1. Cd6 S3 Se1 Te2 (P3m1): Stillinger-Weber (force field) elastic modulus C44 27.17 GPa, Poisson's ratio from the Hill-averaged bulk and shear moduli 0.266, polycrystalline longitudinal sound velocity 4.050 km/s, polycrystalline transverse sound velocity 2.287 km/s, Debye temperature from elastic constants 249.1 K
2. Al3 As1 P2 (Imm2), -2.25% uniaxial deformation along [001]: GGA-PBEsol cell volume per atom 21.1 Å^3/atom